Computed values

crystal & symmetry & case & theory & remark & result & observed \\
\hline
Zr2TeSe3 & Cc, no. 9 & - & r²SCAN+rVV10 & - & E_exf 16.1 meV/Å^2; exfoliation energy E_exf 69 meV/atom; E_exf (lower-energy stacking) 18.5 meV/Å^2; electrostatic potential step across the monolayer 0.01 eV & - \\
Sr3GeO & Pnma & interstitial O, in the growth that favours it most & r²SCAN+rVV10 with HSE06 band edges & further charges may be stable & ΔH_f (E_F = E_VBM + E_g/2) 1.38 eV & - \\
La2Zr2O5Te2 & I4/mmm & - & r²SCAN+rVV10 & - & E_hull 99 meV/atom; cohesive energy 6.77 eV atom⁻¹; ρ_calc 5.85 g/cm^3; formation enthalpy with spin-orbit coupling -3.160 eV atom⁻¹ & - \\
Os (osmium) & P63/mmc, no. 194 & (10-10)-oriented surface, top layer Os, then Os & r²SCAN & - & workfunction 5.08 eV & work function 5.34 eV (single crystal, (10-10) face) \\
pyrochlore yttrium pyrogermanate & Fd-3m, no. 227 & Y-on-Ge antisite defect & r²SCAN with HSE06 band edges & further charges may be stable & FWHM at room temperature of the luminescence from electron capture by a centre of charge 0 0.71 eV & - \\
quartz (silica) & P3221, no. 154 & Pt dopant on a Si site, growth conditions giving the lowest defect formation energy & r²SCAN with HSE06 band edges & - & formation energy at the VBM for charge state +2 2.80 eV; formation energy at the VBM for charge state +1 2.92 eV; formation energy at the VBM for charge state 0 4.61 eV; formation energy at the VBM for charge state -1 8.31 eV; formation energy at the VBM for charge state -2 13.82 eV; formation energy at the VBM for charge state -3 21.52 eV & - \\
PtO2 & P63mc & O vacancy, site 2a at 0 0 0.11 & HSE & - & (0/-1) CTL above the VBM 2.18 eV; (0/-1) CTL below the CBM 0.86 eV; (-1/-2) CTL above the VBM 2.89 eV; (-1/-2) CTL below the CBM 0.15 eV & - \\
Bi2Ge2S5(0001) slab & P-3m1, no. 164 & top layer S, then Bi, from the bulk band edges & HSE & - & E_vac − E_CBM 4.94 eV & - \\
Ag2HfTe3 & C2/m & (20-1) surface, ending in Te over Te and HfTe, from the bulk band edges & r²SCAN+rVV10 & - & E_vac − E_CBM 4.36 eV & - \\
gamma-Ge3N4 & Fd-3m & (100) surface, ending in half a plane of Ge over Ge2N4 & r²SCAN & - & mean specific surface energy 2.00 J m⁻²; energy of occupied surface states above the valence band maximum 0.33 eV; energy separation of unfilled surface states below the conduction-band bottom 2.20 eV; mean direction-averaged surface stress (tensile positive) 0.8 N/m & - \\
ThSe2Br2 & C2/m & - & r²SCAN+rVV10 & - & electron affinity (EA) of a single layer 3.90 eV; single-layer thickness (outermost atoms, center to center) 4.46 Å; interlayer distance in the bulk crystal 6.65 Å; distance of closest approach between atoms of different layers 3.54 Å & - \\
cuspidine (Ca4Si2O7F2) & - & N dopant on an O site, Wyckoff site 4e at 0.44, 0.23, 0.62, growth conditions giving the lowest defect formation energy & r²SCAN with HSE06 band edges & further charges may be stable & ΔH_f (E_F = E_VBM + E_g/2) 1.37 eV & - \\